Calculated properties

AlAuPd4 in C2/m, no. 12, neutral hydrogen interstitial, 36-atom cell | PBEsol | DOS within ~0.4 eV of EF: 0.526 states/eV per atom
Ga2SeS in Pmn21, no. 31, nanosheet, 1 layer | HSE06+D3 | ionisation energy: 6.53 eV
TiSnTaS6 in Cm, sheet, 1 layer | rVV10 | DOS within ~0.2 eV of EF: 0.310 states/eV per atom
Cu2Al3 in P-3m1, Ir substituting for Cu, 1 in 12 | MACE-MPA-0 (machine-learned potential) | substitution energy E_sub: -2.28 eV
Ta2MnFe in Fm-3m | PET-OMat-S (machine-learned potential) | G_Hill: 75.93 GPa | E_VRH: 203.3 GPa | second-order elastic constant C11: 316.9 GPa | second-order elastic constant C12: 156.2 GPa | second-order elastic constant C44: 73.12 GPa | ν_VRH: 0.339
tungstenite (tungsten disulphide) in P63/mmc, no. 194, barium substituting for tungsten, 1 in 8 | rVV10 (remark: doubtful: the moment doesn't fit the electron count, so bands are partly filled on this k-mesh) | net μ_spin per cell: 0.562 μB | largest local spin magnetic moment μ_spin: 0.061 μB
Mo2NbS2Se4 in Cm, no. 8 | HSE06+D3(BJ) | DOS within ~0.2 eV of EF: 0.300 states/eV per atom
Ni2PdIrSi2 in P4mm, no. 99 | r2SCAN | DOS within ~0.4 eV of EF: 0.377 states/eV per atom
Mo4Nb4O19N in I4mm, no. 107 | PBEsol | DOS within ~0.4 eV of EF: 0.267 states/eV per atom
Pt2Pd3Yb in Cmmm, no. 65 | PBEsol (remark: doubtful: two programs disagree under PBEsol) | DOS within ~0.4 eV of EF: 0.735 states/eV per atom
Ti2Ga2O7 in P21/c, no. 14 | SOGGA11-X | theoretical largest Eg near the Fermi energy: 7.269 eV | theoretical highest occupied to lowest unoccupied eigenvalue gap: 7.269 eV
Sn2ScNaO6 in R3, no. 146 | PBEsol | mean atomic volume: 12.1 Å3/atom